Computed values

Within r2SCAN+rVV10, Na2C6O (space group P-3m1) (remark: the magnetic order is undecided) is found to have a net moment of 0.01 μB/atom.